Q: What does r²SCAN with HSE06 band edges give for a substitutional F impurity at the O site in Ta2O3(TeO3)2 (space group #14) (site 4e at 0.28 0.07 0.91) (remark: further charges may be stable)?
A: The transition level ε(+/0) measured from the VBM is 3.40 eV and the transition level ε(+/0) measured down from the CBM is 1.28 eV.

Q: What does DFT-HSE06 give for Al on Hf's site in CeHf3O8 (space group P1) (site 1a at 0.48 0.51 0.95)?
A: The transition level ε(3+/-) measured from the VBM is 1.13 eV and the transition level ε(3+/-) measured down from the CBM is 2.53 eV.

Q: What does DFT-r2SCAN give for a substitutional S impurity at the N site neighboring a native N interstitial in gallium nitride (GaN)?
A: The transition level ε(+/0) measured from the VBM is 0.64 eV.

Q: What does DFT-r2SCAN give for a substitutional Mg impurity at the Si site neighboring a Cu interstitial in alpha-quartz silica (space group #154) (remark: Mg_Si–Cu_i(0) can rearrange into a lower defect; Mg_Si–Cu_i can rearrange into a lower defect)?
A: The transition level ε(0/-) measured from the VBM is 3.11 eV.

Q: What does DFT-HSE06 give for Ni on Ga's site in Ga2AlN3 (space group Imm2)?
A: The transition level ε(+/0) measured from the VBM is 0.01 eV, the transition level ε(+/0) measured down from the CBM is 3.76 eV, the transition level ε(0/-) measured from the VBM is 1.88 eV and the transition level ε(0/-) measured down from the CBM is 1.88 eV.

Q: What does r²SCAN with HSE06 band edges give for P vacancy in PtSi3P2 (space group P1) (site 1a at 0.94 0.56 0.6)?
A: The transition level ε(+/0) measured from the VBM is 0.32 eV, the transition level ε(+/0) measured down from the CBM is 0.70 eV, the transition level ε(0/-) measured from the VBM is 0.56 eV and the transition level ε(0/-) measured down from the CBM is 0.46 eV.

Q: What does DD-RSH-CAM give for a substitutional N impurity at the S site in Ag2MgSnS4 (silver magnesium tin sulfide) (space group #82)?
A: The transition level ε(0/-) measured from the VBM is 1.20 eV and the transition level ε(0/-) measured down from the CBM is 1.34 eV.

Task: estimate the DFT-HSE06 result for F on O's site next to Ti on Hf's site in monoclinic HfO2 (space group P21/c).
Answer: transition level ε(+/0) measured from the VBM 3.29 eV, transition level ε(+/0) measured down from the CBM 2.39 eV, transition level ε(0/-) measured from the VBM 4.93 eV and transition level ε(0/-) measured down from the CBM 0.76 eV

Q: What does r²SCAN with HSE06 band edges give for a Co interstitial in monoclinic zirconium dioxide?
A: The transition level ε(+/0) measured from the VBM is 4.00 eV, the transition level ε(+/0) measured down from the CBM is 1.21 eV, the transition level ε(0/-) measured from the VBM is 4.42 eV and the transition level ε(0/-) measured down from the CBM is 0.79 eV.

Task: estimate the r²SCAN with HSE06 band edges result for a substitutional Hf impurity at the Nd site in neodymium hydroxysulfate (Nd(SO4)(OH)) (space group #14) (remark: 4f levels left out).
Answer: transition level ε(+/-) measured from the VBM 5.21 eV and transition level ε(+/-) measured down from the CBM 2.18 eV

Q: What does PBE0 give for a substitutional Hf impurity at the Al site neighboring a substitutional N impurity at the O site in theta-aluminum oxide?
A: The transition level ε(2+/+) measured from the VBM is 1.18 eV, the transition level ε(+/0) measured from the VBM is 1.93 eV, the transition level ε(0/-) measured from the VBM is 6.56 eV and the transition level ε(-/2-) measured from the VBM is 6.69 eV.

Task: estimate the r²SCAN with HSE06 band edges result for a native Sc interstitial in AgScS2 (silver scandium sulfide) (space group #164) (remark: further charges may be stable).
Answer: transition level ε(3+/2+) measured from the VBM 1.82 eV, transition level ε(3+/2+) measured down from the CBM 0.12 eV, transition level ε(2+/+) measured from the VBM 1.88 eV, transition level ε(2+/+) measured down from the CBM 0.05 eV, transition level ε(+/0) measured from the VBM 1.92 eV and transition level ε(+/0) measured down from the CBM 0.01 eV

Task: estimate the r²SCAN+rVV10 with HSE06 band edges result for a substitutional Ti impurity at the Ta site in Rb2CuTaSe4 (rubidium copper tantalum selenide) (space group #70) (remark: further charges may be stable).
Answer: transition level ε(0/-) measured from the VBM 0.96 eV and transition level ε(0/-) measured down from the CBM 1.95 eV

Task: estimate the DFT-HSE06 result for C on P's site in ZnIn2SnP4 (space group I-42m).
Answer: transition level ε(0/-) measured from the VBM 0.03 eV and transition level ε(0/-) measured down from the CBM 1.42 eV

Task: estimate the r²SCAN with HSE06 band edges result for a substitutional C impurity at the N site in barium azide (Ba(N3)2) (space group #11) (site 2e at 0.35 0.25 0.89).
Answer: transition level ε(0/-) measured from the VBM 1.61 eV and transition level ε(0/-) measured down from the CBM 3.49 eV

Task: estimate the r²SCAN with HSE06 band edges result for a S vacancy in IrPS (space group #198).
Answer: transition level ε(-/2-) measured from the VBM 2.50 eV and transition level ε(-/2-) measured down from the CBM 0.21 eV

Task: estimate the r²SCAN with HSE06 band edges result for a substitutional Sr impurity at the Ag site in ε-silver vanadium oxide (space group #12).
Answer: transition level ε(+/0) measured from the VBM 1.87 eV and transition level ε(+/0) measured down from the CBM 0.03 eV

Task: estimate the r²SCAN with HSE06 band edges result for a native Zr interstitial in MgZrN2 (magnesium zirconium nitride) (space group #141) (remark: further charges may be stable).
Answer: transition level ε(+/0) measured from the VBM 1.59 eV and transition level ε(+/0) measured down from the CBM 0.00 eV

Task: estimate the DFT-HSE06 result for S on F's site in Hg2(AsO4)F (space group C2/c).
Answer: transition level ε(2+/+) measured from the VBM 0.30 eV, transition level ε(2+/+) measured down from the CBM 1.91 eV, transition level ε(+/-) measured from the VBM 1.31 eV and transition level ε(+/-) measured down from the CBM 0.90 eV

Q: What does DFT-HSE06 give for interstitial O in MgGe2O5 (space group P-1)?
A: The transition level ε(-/2-) measured from the VBM is 3.24 eV and the transition level ε(-/2-) measured down from the CBM is 1.42 eV.

Task: estimate the DD-RSH-CAM result for Se on W's site in W2SeS3 (space group Pm) (site 1a at 0 0 0).
Answer: transition level ε(+/0) measured from the VBM 0.01 eV, transition level ε(+/0) measured down from the CBM 1.55 eV, transition level ε(0/-) measured from the VBM 0.83 eV, transition level ε(0/-) measured down from the CBM 0.73 eV, transition level ε(-/2-) measured from the VBM 1.41 eV and transition level ε(-/2-) measured down from the CBM 0.15 eV

Q: What does DFT-HSE06 give for interstitial Li in 21R-SiC (space group R3m)?
A: The transition level ε(+/0) measured from the VBM is 2.67 eV and the transition level ε(+/0) measured down from the CBM is 0.07 eV.

Task: estimate the DFT-HSE06 result for Sn on Bi's site in BiB3O6 (space group Pca21).
Answer: transition level ε(+/0) measured from the VBM 1.89 eV, transition level ε(+/0) measured down from the CBM 3.48 eV, transition level ε(0/-) measured from the VBM 2.12 eV and transition level ε(0/-) measured down from the CBM 3.25 eV

Task: estimate the DFT-HSE06 result for Ge vacancy in MgGeN2 (space group Cm) (site 2a at 0.75 0 0.27) (remark: further charges may be stable).
Answer: transition level ε(2+/+) measured from the VBM 0.21 eV, transition level ε(2+/+) measured down from the CBM 2.54 eV, transition level ε(+/0) measured from the VBM 0.48 eV, transition level ε(+/0) measured down from the CBM 2.28 eV, transition level ε(0/-) measured from the VBM 1.86 eV and transition level ε(0/-) measured down from the CBM 0.90 eV